{"compound": "Co5 Fe2", "space_group": "No. 139", "system": "-1% biaxial strain in the (001) plane", "method": "PET-OMat-S (machine-learned potential)", "energy relative to the unstrained cell [meV/atom]": 1.153, "mean in-plane stress, positive in tension [GPa]": -1.777}
{"compound": "MnCoPd2", "space_group": "Pmmm", "system": "+1% uniaxial strain along [001], other dimensions held", "method": "MACE-MPA-0 (machine-learned potential)", "energy relative to the unstrained cell [meV/atom]": 1.023, "uniaxial stress, positive in tension [GPa]": 2.255}
{"compound": "Au4 V1", "space_group": "No. 87", "system": "+2.4% biaxial strain in the (110) plane", "method": "SevenNet-l3i5 (machine-learned potential)", "energy relative to the unstrained cell [meV/atom]": 6.336, "mean in-plane stress, positive in tension [GPa]": 2.473}
{"compound": "Ba3 N8 O6 P6", "space_group": "No. 147", "system": "+1.5% shear strain between [1-100] and [11-20]", "method": "DFT-PBEsol", "energy relative to the unstrained cell [meV/atom]": 0.673, "shear stress [GPa]": 1.119}
{"compound": "Mg1 O3 Zn2", "space_group": "No. 156", "system": "+0.75% biaxial strain in the (0001) plane", "method": "SevenNet-l3i5 (machine-learned potential)", "energy relative to the unstrained cell [meV/atom]": 0.846, "mean in-plane stress, positive in tension [GPa]": 1.451}
{"compound": "ordered Hf₀.₂₅Ti₀.₇₅Si", "space_group": "No. 47", "system": "+1.5% biaxial strain in the (010) plane", "method": "SevenNet-l3i5 (machine-learned potential)", "energy relative to the unstrained cell [meV/atom]": 2.584, "mean in-plane stress, positive in tension [GPa]": 1.625}
{"compound": "Al2 La1 O6 Y1", "space_group": "No. 155", "system": "+0.75% biaxial strain in the (10-10) plane", "method": "DFT-PBE", "remark": "doubtful: the cells may differ in a second way, such as a distortion that only some of them made, so their differences needn't come from the stated change", "energy relative to the unstrained cell [meV/atom]": 0.127, "mean in-plane stress, positive in tension [GPa]": 2.366}
{"compound": "wurtzite CdS", "space_group": "P63mc", "system": "+2% biaxial strain in the (10-10) plane, other dimensions held", "method": "DFT (LDA)", "energy relative to the unstrained cell [meV/atom]": 7.928, "mean in-plane stress, positive in tension [GPa]": 2.792}
{"compound": "As1 F5", "space_group": "No. 87", "system": "+0.5% biaxial strain in the (001) plane", "method": "rev-vdW-DF2", "energy relative to the unstrained cell [meV/atom]": -0.052, "mean in-plane stress, positive in tension [GPa]": 0.097}
{"compound": "As1 In3 P2", "space_group": "No. 9", "system": "-1% uniaxial strain along [001]", "method": "GFN1-xTB (tight binding)", "energy relative to the unstrained cell [meV/atom]": 0.490, "uniaxial stress, positive in tension [GPa]": -0.595}
{"compound": "Sn5MgO6", "space_group": "P4mm", "system": "+1.6% biaxial strain in the (001) plane", "method": "PET-OMat-S+D3(BJ) (machine-learned potential)", "energy relative to the unstrained cell [meV/atom]": 4.257, "mean in-plane stress, positive in tension [GPa]": 2.453}
{"compound": "S4 Se2 Sn3", "space_group": "No. 164", "system": "-0.75% biaxial strain in the (0001) plane", "method": "MACE-MPA-0+D3(BJ) (machine-learned potential)", "energy relative to the unstrained cell [meV/atom]": 1.305, "mean in-plane stress, positive in tension [GPa]": -1.206}